DFT results

HISS predicts that an O vacancy with added 2 H near the interface of amorphous Al2O3 on ZnO(11-20) (d_int = 0.5 Å (in a-Al2O3, from interface #1)) (remark: one site in one model; a metastable level in HSE06; the same calculation in HSE06 missed its lab check) has a +1/0 trap level above the ZnO valence band edge of 1.49 eV.